Q: What does r2SCAN + SOC give for triclinic C18H24CuN12O10V2 [P-1]?
A: The mL(Cu) with the spin axis along [0.29 1 0.59] is 0.022 Bohr magnetons and the mL(Cu) with the spin axis along [1 −0.33 −0.20] is 0.023 Bohr magnetons.

Q: What does r2SCAN give for CHf2S MAX phase?
A: The hyperbolic spectral bandwidth Δ(ħω) is 0.00 eV and the average interband ε₂ between 800 and 2500 nm is 33.